First-principles data

DFT (LDA) run on HfTaSi in P4/nmm, (100) slab, 11.3-Å-thick slab (remark: doubtful: it includes the strain energy of another functional's geometry) finished: E_surf = 2.93 J m-2
PET-MAD-S 1.6 (machine-learned potential) run on TaW6 in R-3 finished: Hill shear modulus = 115.3 GPa, Hill-averaged Young's modulus = 294.6 GPa, c11 = 374.8 GPa, c12 = 140.5 GPa, c13 = 146.6 GPa, c33 = 367.5 GPa
DFT-HSE06 run on CrB-type manganese monoboride, Ni-for-Mn substitution, substituted fraction x = 1/12 finished: mean density of states in a window of roughly ±0.4 eV centred on EF = 0.252 states/eV per atom, spin polarization ratio near the Fermi energy = -20.38 %, cell spin magnetic moment = 32.45 Bohr magnetons, maximum local spin moment = 3.260 Bohr magnetons
r²SCAN+rVV10 run on Pb3CdS2Se2 in R-3m, (10-10) slab, 3.6-Å-thick slab finished: electron affinity χ = 4.18 eV
vdW-DF2 run on Sc3RuCo2Sn3 in P-62m finished: magnetic moment = 0.04 μB per atom
DFT-HSE06 run on CaMg6Zn6 in P6/mmm, neutral Ca on the Zn site, 39-atom host supercell, chemical potentials taken from the elemental phases (remark: doubtful: it includes the strain energy of another functional's geometry) finished: defect formation enthalpy ΔHf = 1.70 eV
SevenNet-0 (machine-learned potential) run on K2ScSbTe4 in P2/m, neutral Sb vacancy, 32-atom cell, from the pure elements finished: defect formation enthalpy ΔHf = 1.17 eV
DFT-HSE06 run on V3Al2C in P4132, Cd-for-Al substitution, substituted fraction x = 1/8 (remark: doubtful: it includes the strain energy of another functional's geometry) finished: substitution energy E_sub = 1.52 eV
r²SCAN+SOC run on Y2Pt4Ga3Si in P-4m2, Pb substituting for Si, 1 in 4 finished: mean density of states in a window of roughly ±0.4 eV centred on EF = 0.429 states/eV per atom
mBEEF run on monoclinic lithium barium orthophosphate, N-for-O substitution (site 2 of 4), substituted fraction x = 1/24 (remark: doubtful: it includes the strain energy of another functional's geometry) finished: substitution energy E_sub = 5.37 eV
rVV10 run on ordered In0.125Ga0.875Se0.75S0.25 in P3m1, Cd-for-In substitution, substituted fraction x = 1/4 (remark: doubtful) finished: cell spin magnetic moment = 0.211 Bohr magnetons, maximum local spin moment = 0.011 Bohr magnetons
DFT-PBEsol run on Mg3AuZn8 in Cm, neutral Zn on the Mg site (next to 1 Au, 3 Mg and 12 Zn), 36-atom host supercell, chemical potentials taken from the elemental phases finished: defect formation enthalpy ΔHf = 0.70 eV